Ge4H, nanosheet by HSEsol → theoretical band gap E_g 0.55 eV